First-principles data

Pt6Zn5Ga (space group Immm)
functional: DFT-r2SCAN
interband ε2 (0.5 eV): 28
interband ε2 (0.75 eV): 12
interband ε2 (1 eV): 12
interband ε2 (1.25 eV): 16
interband ε2 (1.5 eV): 14
interband ε2 (2 eV): 12

MgRh₆Sb₄ (space group P6̄m2)
functional: DFT-r2SCAN
formation energy: -0.45 eV per atom

BiFeO₄ (space group I4₁md)
functional: r2SCAN+U shifted to the HSE06 gap
refractive index at long wavelengths: 2.42
electronic permittivity: 5.85
refractive index at 589 nm: 2.66
birefringence at long wavelengths: 0.136
birefringence at 589 nm: 0.143
onset of direct absorption at 1 per μm: 1.77 eV

Hf₂N₂S (space group P6₃/mmc)
functional: DFT-r2SCAN
elastic constant (C11): 299 GPa
elastic constant (C12): 165 GPa
elastic constant (C13): 103 GPa
elastic constant (C33): 287 GPa
elastic constant (C44): 80.5 GPa

SrPd2P3 (space group P21/c)
functional: r2SCAN shifted to the HSE06 gap
computed onset above band gap: 0.16 eV
onset of direct absorption at 10 per μm: 1.02 eV
direct absorption at 589 nm: 44 per μm
efficiency of an ideal solar cell 0.5 μm thick by direct absorption: 16.3 %

CaAu₃In₃ (space group Pmmn)
functional: DFT-r2SCAN
field gradient Vzz (Ca): 1.20 ×10²¹ V/m²
field gradient's asymmetry (Ca): 0.58
quadrupole coupling size (Ca): 1.18 MHz
highest NQR line (Ca): 0.244 MHz

PdAu3 (space group Pmmn)
functional: DFT-r2SCAN
permittivity at 633 nm (ε1): -5.5
permittivity at 633 nm (ε2): 15

Cu3(SeO3)2I2 (space group C2/m)
functional: r2SCAN+U+rVV10
formation energy: -0.69 eV per atom

Sr₃Cu₉Si₂ (space group Immm)
functional: DFT-r2SCAN
mean Bader charge (Sr): 1.35 e
mean Bader charge (Cu): -0.37 e
mean Bader charge (Si): -0.37 e

Sr₂GaAlS₅ (space group Cmc2₁)
functional: DFT-r2SCAN
elastic constant (C44): 27.9 GPa
elastic constant (C55): 33.8 GPa
elastic constant (C66): 34.5 GPa

Dy₃BeCrS₇ (space group P6₃)
functional: DFT-r2SCAN
mean Bader charge (Dy): 1.97 e
mean Bader charge (Be): 1.68 e
mean Bader charge (Cr): 1.35 e
mean Bader charge (S): -1.28 e

TlNiCrCl₆ (space group P312)
functional: r2SCAN+U+rVV10
hole mass (in the ab plane): 2.3 m_e
hole mass (along c): 0.84 m_e

CaPt₂InSi (space group P4/nmm)
functional: DFT-r2SCAN
states at the Fermi level: 0.50 per eV per atom

Ag₆InF₁₂ (space group R3̄)
functional: DFT-r2SCAN
shear modulus: 13.9 GPa
Young's modulus: 39.0 GPa
Poisson ratio: 0.40
density: 5.83 g/cm³
hydrostatic bulk modulus: 65.2 GPa
universal anisotropy index: 0.20

La₈CoIrPd₂ (space group P2/m)
functional: DFT-r2SCAN
mean Bader charge (La): 1.03 e
mean Bader charge (Co): -1.88 e
mean Bader charge (Ir): -2.35 e
mean Bader charge (Pd): -1.99 e

EuPd₃S₄ (space group Pm3̄n)
functional: DFT-r2SCAN
mean Bader basin volume (Eu): 17.0 Å³
mean Bader basin volume (Pd): 18.3 Å³
mean Bader basin volume (S): 19.8 Å³